Simulation summary

1. amorphous indium gallium zinc oxide with an atomic ratio of In:Ga:Zn = 2:3:1, H atom (no metal; nearest O at 2.39 and 2.41 Å; H at 0.748 Å) at an O vacancy holding two H (charge +1; as H2; the missing O was bonded to 1 In, 2 Ga and 1 Zn; nearest metals Ga at 2.1 Å, Ga at 2.3 Å, In at 2.4 Å, Zn at 2.8 Å and Ga at 3.4 Å): LAK on r2SCAN geometries (remark: not checked against measurements; a learned potential made the glass; this form is never the stable one in HSE06) ¹H isotropic hyperfine parameter a 14.6 MHz, ¹H A-tensor principal value (smallest by absolute value) 11.3 MHz, ¹H hyperfine interaction along the principal axis of second-strongest coupling 14.2 MHz, principal value of A(¹H) with the largest magnitude 18.4 MHz
2. amorphous indium gallium oxide with an atomic In:Ga ratio of 1:5, O atom (bonded to 2 In and 1 Ga at 1.80 to 2.13 Å), sample 2, generated by quenching, no defect introduced: LAK on r2SCAN geometries (remark: such values missed their lab check; a learned potential made the glass) ¹⁷O QCC (C_Q) 5.47 MHz
3. unsupported (011) nanosheet comprising 12 cationic layers of orthorhombic Pca21-Hf0.5Zr0.5O2, polar axis along c, alternating Hf and Zr planes, 1 OH⁻ adsorbed on the positive surface and 1 H⁺ on the negative surface per 37 Å² cell: PBEsol on r2SCAN+rVV10 geometries (remark: not checked against measurements; sensitive to the arrangement of H) vacuum level difference between the polar faces (positive minus negative) 1.22 eV
4. process e⁻ + SiH2(SH) → SiH2 + SH⁻ (dissociative attachment, gas phase): ωB97M-V//ωB97X-D3(BJ) (remark: not checked against measurements) thermochemical reaction threshold ΔE(0 K) 0.48 eV
5. gas-phase reaction CH3NHCH2CH2N(CH3)CH3 → CH3N(CH3)CHCH2 + CH3NH2: transition-state theory on ωB97M-V//PBE0-D3(BJ) with Lindemann falloff (remark: this method missed its lab check on main-group rates) log₁₀ of the unimolecular rate constant k_uni (s⁻¹) at 300 °C in 100 Pa of N2 -11.4
6. reaction C2* → 2 C* on Si-terminated tetragonal WSi2(112): rev-vdW-DF2 (remark: the surface itself rearranges) d_TS(C–C) of the breaking bond 2.17 Å, ν_imag of the transition state (magnitude, slab frozen) 346 cm-1, Bader charge on the adsorbate in the transition state (net) -3.01 e, ZPE correction to the forward barrier -0.05 eV
7. amorphous indium gallium zinc oxide with an atomic ratio of In:Ga:Zn = 5:1:6, O atom (bonded to 1 In and 3 Zn at 1.95 to 2.19 Å), sample 4, generated by quenching, no defect introduced: DFT-r2SCAN (remark: such values missed their lab check; a learned potential made the glass) ¹⁷O QCC (C_Q) -1.83 MHz, asymmetry parameter η of the electric field gradient tensor 0.78
8. process TeO2F2(g) + e⁻ → TeO2F(g) + F⁺(g) + 2e⁻: CCSD(T)//ωB97X-D3(BJ) (remark: not checked against measurements) thermochemical reaction threshold ΔE(0 K) 21.03 eV
9. decomposition of surface-bound CHCCCH2CHC to surface-bound CHCCCHCHC and hydrogen adatom on Rh(211): rev-vdW-DF2 (remark: not checked against measurements) reaction energy for separately adsorbed reactants and products -0.10 eV
10. amorphous In-Zn oxide (In:Zn = 1:1), O atom (bonded to 3 In and 2 Zn; to 2 In and 2 Zn without the defect; 3.39 Å from the defect) at an O vacancy holding one H (charge +1; as H on metal; the missing O was bonded to 2 In and 1 Zn; nearest metals In at 2.0 Å, Zn at 2.1 Å, In at 2.2 Å, In at 3.1 Å and Zn at 3.7 Å): LAK on r2SCAN geometries (remark: such values missed their lab check; a learned potential made the glass; the sign means little, as η is near 1) ¹⁷O QCC (C_Q) 1.25 MHz
11. gaseous Ga(NEtMe)2, name: bis(ethylmethylamido)gallium: binary-encounter-Bethe (BEB) theory on Hartree-Fock orbitals with an ωB97M-V threshold (remark: not checked against measurements) k_ion (Maxwellian electrons, k_BT = 2 eV) 8.7e-16 m³/s, k_ion (Maxwellian electrons, k_BT = 3 eV) 5.5e-15 m³/s, k_ion (Maxwellian electrons, k_BT = 5 eV) 3.2e-14 m³/s, k_ion (Maxwellian electrons, k_BT = 10 eV) 1.6e-13 m³/s
12. gas-phase dissociative electron attachment e⁻ + Ca(allyl)2 → Ca(allyl) + allyl⁻: r2SCAN-D4//ωB97X-D3(BJ) (remark: not checked against measurements) thermochemical reaction threshold ΔE(0 K) 2.10 eV
13. α-tungsten monoboride: optB88-vdW//rev-vdW-DF2 (remark: not checked against measurements) heat of formation at 298 K from harmonic phonons -0.317 eV atom⁻¹
14. 8-formula-unit CaTiO3 perovskite supercell with 1 Sn substituted for Ti, stress-free, space group P1, pseudocubic axes a ≤ b ≤ c, single domain at 0 K and fixed strain: DFT-PBEsol (remark: the same calculation in r2SCAN+rVV10 missed its lab check; functionals disagree on how polar it is; the cell is polar, so this may be a frozen ferroelectric's response; r2SCAN+rVV10 overestimates undoped CaTiO3's permittivity) smallest principal component of the static permittivity tensor 133, middle eigenvalue of the static dielectric tensor 142, maximum static dielectric eigenvalue ε_max 204
15. interstitial H at the coincidence interface of Al3Sc(111) with Ti(0001), one solute atom per 0.87 nm², matched at 1:4 surface cells, rotated by 0°, Ti strained by -1.6% and -1.6%: RPBE (remark: the same calculation in r2SCAN missed its lab check; an idealized interface, with no sites tried inside the Ti; the conductor would break within itself first) ΔW_sep per solute atom (Rice-Wang), solute on the Al3Sc fracture surface, negative for embrittlement 0.21 eV
16. Si-N hydrolysis in Si(NH2)3-N(SiH3)2 (SiN cluster model, aqueous, F⁻-assisted), 3 extra explicit H2O, [etchant] = 1 M, associative pathway: LC-ωPBE-D3(BJ)/SMD//B3LYP-D4 (remark: this method missed its lab check; the change with temperature is unreliable; ωB97M-V's Si-N barriers are far below those from measured etch rates) log10 of the per-bond transition state theory rate in s⁻¹ at 80 °C in 1 M etchant -1.8
17. clean Cu(111), reaction C6H9* + H2O → hexyne + OH* at a full inhibitor layer of 3-hexyne (bound by hexyne → C6H9* + ½ H2; 2.7 per nm²), A = 1.48 nm², P = 10 Pa: transition-state theory on rev-vdW-DF2//r2SCAN+rVV10 (remark: r2SCAN+rVV10 missed its lab check on layers' densities and losses) Arrhenius activation energy for desorption of the gaseous product at 250 °C 1.28 eV, common logarithm of k_des in s⁻¹ for the volatile product at 250 °C 7.2
18. the reaction 9 NiSi2(s) + Ni(tmeda)Cl2(g) → 1/2 Si3N4(s) + 10 NiSi(s) + 6 SiC(s) + 1/2 SiCl4(g) + 8 H2(g), tmeda: tetramethylethylenediamine: RPBE//rev-vdW-DF2 (remark: this method missed its lab check, putting depositions too far uphill) reaction energy from total electronic energies -4.86 eV, Gibbs free energy of reaction at 200 °C and 1 bar partial pressure of each gas -10.53 eV, Gibbs free energy of reaction at 300 °C and 1 bar partial pressure of each gas -11.33 eV, Gibbs free energy of reaction at 400 °C and 1 bar partial pressure of each gas -12.15 eV
19. single Zn_ad on Si(111) with all top-layer Si atoms singly H-terminated: r2SCAN+rVV10 (remark: this method missed its lab check on metal adatoms) adsorption energy relative to the free atom (negative = bound) -0.100 eV
20. amorphous indium gallium zinc oxide with an atomic ratio of In:Ga:Zn = 1:3:2, Zn atom (bonded to 4 O; 3.93 Å from the defect) at an O vacancy holding one H (charge +1; as H on metal; the missing O was bonded to 3 Ga and 1 Zn; nearest metals Ga at 1.8 Å, Ga at 2.2 Å, Ga at 2.3 Å, Zn at 2.3 Å and Ga at 2.9 Å): DFT-r2SCAN (remark: such values missed their lab check; a learned potential made the glass) zinc-67 quadrupolar coupling C_Q 24.3 MHz, asymmetry parameter η of the electric field gradient tensor 0.42
21. Li2MgIn [Fm-3m, cubic]: DFT-HSE06 (remark: not checked against measurements) ρλ at constant λ 11.6 ×10⁻¹⁶ Ω m²
22. gas-phase reaction Hf(CH3)2Cp2 + SiH3OH → Hf(OSiH3)(CH3)2Cp + CpH, second reactant: a molecular model of a lone silanol, in its smallest model; surface modeled: silica: PW6B95-D3(BJ)//ωB97X-D3(BJ) (remark: not checked against measurements; part of the path wasn't followed, so the barrier may be higher) activation enthalpy at 298 K relative to the separated reactants on the singlet surface 74.2 kJ/mol
23. the gas-phase dissociative electron attachment e⁻ + Ru(Me-amd)2 → Ru(Me-amd) + Me-amd⁻, Me-amd: N,N'-dimethylacetamidinato: ωB97M-V//ωB97X-D3(BJ) (remark: not checked against measurements; a ground state's spin is unsure) thermochemical reaction threshold ΔE(0 K) 2.74 eV
24. bare Ru(0001), Hf atom (bonded to 4 N, and to 2 Ru of the surface) of intact adsorbed Hf(NEtMe)4, coverage 0.63 per nm²: r2SCAN on r2SCAN+rVV10 geometries Bader charge on Hf in the ground state 2.20 e, Bader charge on Hf in the core-hole state, including the charge of the hole 1.99 e, Bader electrons gained by the adsorbate upon core-hole creation (overestimates the charge transfer) 0.97